Computed values

MoP [P-6m2], (11-20)-oriented surface, slab thickness = 11.2 Å by DFT-PBEsol => density of electronic states g(E) within roughly 0.2 eV on either side of the Fermi level 0.736 states/eV per atom